First-principles data

## Hf3Ta3BC5 (Cm), +1.6% biaxial strain in the (001) plane
PBEsol results
mean density of states in a window of roughly ±0.4 eV centred on E$_{F}$: 0.272 states/eV per atom
total energy per atom referenced to zero strain: 10.75 meV atom⁻¹
mean in-plane stress (negative in compression): 8.919 GPa

## Ni$_{2}$PdPtSi$_{4}$ (Pm), biaxial ε$_{∥}$ = -2.4%, (010) plane
PET-OMat-S (machine-learned potential) results
mean atomic volume: 13 Å³/atom